First-principles data

Ag segregant at the Σ3 (111)[1-10] STGB in bcc Mo, substituting on the most open Mo site, one solute atom per 0.69 nm² / r2SCAN (remark: this method missed its lab check) / segregation energy from a substitutional site in bulk Mo (negative if bound) -1.32 eV